According to HISS, a vacant O site with 2 neighboring Hf exchanged for 2 Al near the boundary between an amorphous HfO₂ film and the underlying amorphous InGa₃Zn₂O₈ (distance from interface 1 into the amorphous HfO₂: 0.2 Å) (remark: one site in one model; shallow levels aren't counted; a nearby site is lower; a lower state of another sort isn't counted) has a charge state stable throughout the band gap of amorphous InGa₃Zn₂O₈ of 0.00 e.